Formula  Symmetry  Functional  V/N [Å³/atom]
monoclinic ordered AlSb0.25As0.75  P21, No. 4  MS1  23